Computed values

Crystal	Symmetry	Functional	Remark	Net moment [μB per atom]
MnFe2Rh	I4/mmm, tetragonal	BEEF-vdW	doubtful: it relaxed to a cell whose proportions differ from the given one's by over 8%	2.3